DFT results

With TASK, we obtain for amorphous gallium tin zinc oxide with Ga:Sn:Zn = 1:2:4 (remark: a learned potential made the glass; not checked against measurements) a mean conduction-band effective mass of 0.303 m_e.
With HSE06, we obtain for In-La-O in the amorphous phase, cation composition In:La = 5:1 (remark: a learned potential made the glass; not checked against measurements) a mean conduction-band effective mass of 0.272 m_e.